Crystal, Space group, Functional, Lowest zone-center optical phonon frequency (negative if imaginary) [cm-1], Phonon-limited in-plane resistivity ρab at room temperature [μΩ-cm], e-ph resistivity at room temperature (I ∥ c) [μΩ-cm], Electron-phonon coupling parameter, Electron mean free path λ (300 K) [nm]
CaPdLiZn, R3m, DFT (PBEsol), 81.70, 17.74, 28.48, 0.508, 6.338